Si(100)-(2×1):Br with one Br per dimer Si atom, one impact of a neutral 25 eV F atom, normal-incidence trajectory, lateral offset 0.93 Å from Br (2.1 Å above top) and 0.70 Å from Si (at top), T = 0 K | PBEsol on r2SCAN geometries (remark: not checked against measurements; a longer run might end differently; one trajectory, not a mean) | post-impact energy change, relaxed slab holding the F plus departed species at rest, referenced to the pristine slab plus free projectile -3.55 eV